Computed values

Formula; Space group; Theory; Ni 3d PDOS per atom integrated over occupied states; Mean energy of the filled nickel 3d states measured from the valence band edge [eV]; F 2p PDOS per atom integrated over occupied states; Mean energy of the filled fluorine 2p states measured from the valence band edge [eV]
NiLiF4; C2/m; r2SCAN+U; 7.9; -2.84; 5.6; -2.32